- In2SbBi in I-42d: r2SCAN meta-GGA density 6.310 g/cm³, mean distance to the nearest neighbour 2.866 Å, lattice constant a 6.659 Å, lattice constant c 13.30 Å, mean distance from the In site to its 4 nearest neighbours 2.883 Å
- PbZn3S2Se2 in Pm: HSE06 hybrid DFT density 5.240 g/cm³, mean distance to the nearest neighbour 2.422 Å, lattice constant a 6.697 Å, lattice constant b 4.032 Å, lattice constant c 7.364 Å, β of the conventional cell 94.63 °
- FeCoB in Ima2: r2SCAN meta-GGA density 7.858 g/cm³, mean distance to the nearest neighbour 2.127 Å, lattice constant a 4.169 Å, lattice constant b 5.046 Å, lattice constant c 5.046 Å, mean distance from Fe to its 15 nearest neighbours 2.476 Å
- CaCdSi2N4 in I-4: r2SCAN meta-GGA density 4.600 g/cm³, mean distance to the nearest neighbour 1.896 Å, lattice constant a 5.007 Å, lattice constant c 7.623 Å, mean distance from the Cd site to its 4 nearest neighbours 2.329 Å
- Sc2SnS4 in R-3m: r²SCAN+D3(BJ) density 3.264 g/cm³, mean distance to the nearest neighbour 2.496 Å, lattice constant a 3.693 Å, lattice constant c 43.52 Å, mean distance from the Sn site to its 6 nearest neighbours 2.579 Å
- SnP in C2/m: r²SCAN+rVV10 density 4.881 g/cm³, mean distance to the nearest neighbour 2.549 Å, lattice constant a 16.07 Å, lattice constant b 3.931 Å, lattice constant c 9.753 Å, β of the conventional cell 97.48 °; vs measured: SnP (hexagonal): density = 4.98 g/cm³ (298 K)
- BaLaTeS in C2/m: r2SCAN meta-GGA density 5.450 g/cm³, mean distance to the nearest neighbour 3.128 Å, lattice constant a 15.31 Å, lattice constant b 4.492 Å, lattice constant c 7.842 Å, β of the conventional cell 99.94 °
- MnPtNi2 in I-4m2: r2SCAN meta-GGA density 12.04 g/cm³, mean distance to the nearest neighbour 2.613 Å, mean distance from Mn to its 12 nearest neighbours 2.617 Å
- HfRu2Ge in Fm-3m: r2SCAN meta-GGA density 12.57 g/cm³, mean distance to the nearest neighbour 2.689 Å, lattice constant a 6.211 Å, mean distance from the Hf site to its 8 nearest neighbours 2.689 Å
- Pt3Cu in I4/mmm: r2SCAN meta-GGA density 18.63 g/cm³, mean distance to the nearest neighbour 2.733 Å, lattice constant a 3.870 Å, lattice constant c 7.723 Å, mean distance from the Pt site to its 12 nearest neighbours 2.734 Å
- PbZn3TeSe3 in Pm: HSE06 hybrid DFT density 5.811 g/cm³, mean distance to the nearest neighbour 2.544 Å, lattice constant a 6.200 Å, lattice constant b 4.224 Å, lattice constant c 8.443 Å, β of the conventional cell 97.02 °
- Cu3AuI4 in P-43m: r2SCAN meta-GGA density 6.439 g/cm³, mean distance to the nearest neighbour 2.638 Å, lattice constant a 6.135 Å, mean distance from Cu to its 4 nearest neighbours 2.619 Å, mean distance from Au to its 4 nearest neighbours 2.776 Å